DFT results

Within HSE06 hybrid DFT, Os substituting for Al (Os_Al) in aluminum nitride (AlN) (charge +3, spin 1, about C3v symmetry, nucleus: N with 4 Al at 1.87 to 1.98 Å, 2.91 Å from the atom with the most spin) is found to have an isotropic ¹⁴N hyperfine coupling a of -1.04 MHz, an axial ¹⁴N hyperfine coupling b (A∥ = a + 2b) of -0.01 MHz, a quadrupole coupling eQVzz/h of ¹⁴N of 0.69 MHz, a field-gradient asymmetry η of 0.00, a net spin on the atom (in its Voronoi cell) of -0.008 electrons and a net s spin on the atom (in its PAW sphere) of -0.001 electrons.